{"compound": "MoSi2", "space_group": "I4/mmm", "system": "Rh migration by the vacancy mechanism, on Mo's site, paired with a vacancy of Mo", "method": "r2SCAN", "remark": "this method missed its lab check; may not be converged with the cell's size; an upper bound", "Q at fixed vacancy concentration [eV]": 5.89}
{"compound": "TaN", "space_group": "P6̄2m, hexagonal", "system": "vacancy-mediated calcium diffusion, on Ta's site, paired with a vacancy of Ta", "method": "optB86b-vdW on r²SCAN geometries", "remark": "the same calculation in r2SCAN missed its lab check; may not be converged with the cell's size", "Q at fixed vacancy concentration [eV]": 4.18}